First-principles data

Within r2SCAN molecular dynamics, the recoil ejection of H from the surface of H-modified Mo(110) (1.2 H nm⁻² added to the bare surface) (outward normal impulse on an outermost hydrogen atom bound to the surface via 3 molybdenum neighbors, 0.84 nm² simulation cell at 0 K) (remark: not checked against measurements) is found to have an outward kinetic energy left to the H once it has escaped (estimated after a recoil of 3.258 eV) of 0.08 eV and an outward kinetic energy left to the H once it has escaped (estimated after a recoil of 4.71 eV) of 1.55 eV.